[ωB97X-D3(BJ)] gaseous SrBr⁻, singlet, anion of: strontium monobromide: Sr–Br interatomic distance = 2.797 angstrom
[ωB97X-D3(BJ)] gaseous SrBr2⁻, doublet, anion of: strontium dibromide: distance from the strontium centre to a ligand bromine atom = 2.817 angstrom, Br-Sr-Br bond angle = 121 degrees